Simulation summary

formula & space group & functional & formation energy [eV per atom] \\
\hline
orthorhombic BaPd2Zn3 & Cmcm & r2SCAN+rVV10 & -0.52 \\